rev-vdW-DF2 predicts that cyclo-CCCH$_{2}$CH$_{2}$CCHCH$_{2}$CH$_{2}$ adsorbed on Ir(100) has a shortest interfacial C–Ir bond, adsorbate C to surface Ir of 2.04 Å and a longest intra-adsorbate C-C bond length of 1.56 Å.

RPBE gives Ar diffusion in bulk fcc Rh (remark: the same calculation in r2SCAN missed its lab check) an energy of substitutional Ar above the most favourable Ar configuration there of 0.00 eV and a relative energy of the substitutional Ar–vacancy pair on Rh sites, referenced to the most stable Ar state there of 0.38 eV.

optB88-vdW//rev-vdW-DF2 predicts that MoCl$_{5}$ adsorbed on Al-precovered Mo(321) with 5.4 Al atoms per nm² (surface cell area 1.11 nm²) (remark: the same calculation in rev-vdW-DF2 missed its lab check on clean surfaces; it may split as it lands) has an energy of adsorption (negative = exothermic) of -4.89 eV.

r2SCAN molecular dynamics predicts that one impact of a neutral 50 eV Ar atom on clean β-Si$_{3}$N$_{4}$ (0001) surface after reconstruction (θ = 30°, impact parameters 0.99 Å to N at 1.7 Å below the top and 1.98 Å to Si at 1.9 Å below the top, T = 0 K, depth z positive into the slab from the highest host atom, z < 0 above it) (remark: one trajectory, not a mean) has a kinetic energy carried by the projectile 29.4 fs into the trajectory of 17.44 eV, a kinetic energy carried by the projectile 30.5 fs into the trajectory of 14.85 eV, a kinetic energy carried by the projectile 63.5 fs into the trajectory of 4.72 eV, a kinetic energy carried by the projectile 130.8 fs into the trajectory of 2.68 eV, a kinetic energy carried by the projectile 176.8 fs into the trajectory of 4.67 eV and a kinetic energy carried by the projectile 215.7 fs into the trajectory of 4.98 eV.

r2SCAN meta-GGA gives tin diffusion via vacancies in MoP [P$\bar{6}$m2] (P-site substitutional–vacancy pair, vacancy also on the P site) a net atomic charge of Sn from Bader analysis, lowest-energy state of 0.06 e, a Sn magnetic moment in the lowest-energy configuration of 0 μ_B, a defect relaxation volume in the ground state of 4.7 Å³, a minimum Sn-Mo distance in the ground state of 2.61 Å and a minimum Sn-P distance in the ground state of 3.13 Å.

PBEsol ΔSCF on r2SCAN geometries gives a pair made of a lithium interstitial defect and phosphorus incorporated on the nitrogen sublattice ($\mathrm{Li_{i}}$–$\mathrm{P_{N}}$) in GaN (charge +1, atom: P with 4 Ga at 2.21 to 2.23 Å and 1 Li at 2.54 Å, part of the defect) (remark: such values missed their lab check, which had only other elements) a P 2p core-level binding energy shift relative to substitutional P on the Ga site in charge state +2 of -5.21 eV.

LAK on r2SCAN geometries gives an O atom (of a hydroxyl; neighbours Zn at 2.01 Å (which has 4 O), Zn at 2.05 Å (4 O), Zn at 2.16 Å (4 O); H at 1.002 Å; 1.0 Å from the defect) at interstitial H (charge +1; as a hydroxyl; nearest metals Zn at 2.3 Å, Zn at 2.3 Å, Zn at 2.4 Å, Zn at 2.6 Å and Zn at 2.9 Å) in non-crystalline Ga-Zn oxide of metal composition Ga:Zn = 1:5 (remark: such values missed their lab check; a learned potential made the glass) a C_Q (e²qQ/h) of ¹⁷O of -4.31 MHz and a quadrupolar asymmetry parameter η$_{Q}$ of 0.34.

ωB97M-V without VV10//ωB97X-D3(BJ) gives gaseous MgCp(SiMe3) (name: (cyclopentadienyl)(trimethylsilyl)magnesium) a permanent dipole moment (PDM) of 0.76 D.

r2SCAN meta-GGA gives lanthanum incorporated on the aluminum sublattice (LaAl) in ordered In$_{0.25}$Al$_{0.75}$As [P$\bar{4}$3m] (chemically ordered alloy) a d$_{NN}$(La–As) at q = +1 of 2.83 Å, a Δr(La) from the lattice site, q = +1 of 0.62 Å, a d$_{NN}$(La–As) at q = 0 of 2.86 Å and a Δr(La) from the lattice site, q = 0 of 0.09 Å.

HISS gives an O vacancy with added 2 F near the interface of amorphous La2O3 on amorphous SiO2 (1.8 Å into the amorphous La2O3 from interface 1) (remark: one site in one model; shallow levels aren't counted; includes a wider rearrangement of the stack) an energetically favored charge state with the Fermi level at the top of the valence band of amorphous La$_{2}$O$_{3}$ of 2 e and a stable charge state with the Fermi level at the conduction band minimum of a-La$_{2}$O$_{3}$ of 0.00 e.

HSE06 at r2SCAN's lattice gives silicon incorporated on the lanthanum sublattice (SiLa) in A-La$_{2}$O$_{3}$ (Cs geometry, charge q = -1) (remark: the structure may be metastable in r2SCAN) a mean separation of the defect's silicon atom from 2 neighbouring oxygen atoms of 1.725 Å.

transition-state theory on RPBE//r2SCAN+rVV10 predicts that the etch step (*Ge)GeF3 → *GeF + GeF2(g) (GeF2 leaving; once the site has reacted with 2 HF) on Ge(111), with one H on each top Ge atom (1.25 nm² cell) (remark: r2SCAN+rVV10 missed its lab check on barriers) has a lg(k/s⁻¹) for surmounting the energy barrier at 25 °C of 2.0, a lg(k/s⁻¹) for surmounting the energy barrier at 250 °C of 7.1 and a lg(k/s⁻¹) for surmounting the energy barrier at 600 °C of 9.8.